Q: What does r²SCAN+rVV10 give for a top Ga atom (originally bonded to 3 F and 2 O) carrying 2 Cl (the surface has 2 F fewer) on fluorinated β-Ga₂O₃(010) with 11.6 F/nm² (cell area 1.37 nm²) (remark: a state may be metastable; the surface is metastable, as it has a lower form)?
A: The net Bader charge on the Ga atom is 1.93 e, the sum of the Bader charges of the ligands is -1.06 e, the outward shift of the Ga atom is 0.05 Å, the d_min(Ga–surface) is 1.85 Å and the number of unbroken bonds between the Ga atom and the surface is 3.